{"compound": "Ga2InN3", "space_group": "R3", "method": "HSE06 hybrid DFT", "computed energy band gap [eV]": 1.98}
{"compound": "α-CTa2", "method": "SevenNet-0 (machine-learned potential)", "lowest Γ-point phonon frequency excluding acoustic modes (imaginary reported as negative) [cm-1]": 118.3}
{"compound": "hcp Re", "space_group": "P6_3/mmc", "system": "+1% (11-20) biaxial strain", "method": "GGA-PBE", "near-Fermi-level density of states (DOS, window half-width ≈ 0.2 eV) [states/eV per atom]": 0.811, "E_strained − E_unstrained [meV atom⁻¹]": 5.988, "mean in-plane normal stress in the tension-positive convention [GPa]": 6.602}
{"compound": "ilmenite-type MnO3Sn", "space_group": "R-3", "system": "-2.25% (0001) biaxial strain", "method": "SevenNet-l3i5 (machine-learned potential)", "E_strained − E_unstrained [meV atom⁻¹]": 11.37, "mean in-plane normal stress in the tension-positive convention [GPa]": -6.511}